DFT results

At the r²SCAN level, Ti₂Ir intermetallic [Cmcm] shows a calculated band gap of 0.00 eV. At the HSE06 level, Ca₃(PO₄)₂ [R3̄m] shows a calculated band gap of 7.48 eV. According to HSE06, GeBr₂F₁₀ [P2₁/c] has a calculated band gap of 4.93 eV. At the HSE06 level, the barium magnesium nitride BaMg₂N₂ [I4/mmm] shows a calculated band gap of 2.43 eV.